DFT results

Ca2Ru3Ir2B4 in #69 by r²SCAN -> shear modulus 84 GPa, Young's modulus 217 GPa
Mg2NiSn in #216 by r²SCAN+rVV10 -> energy of formation -0.04 eV per atom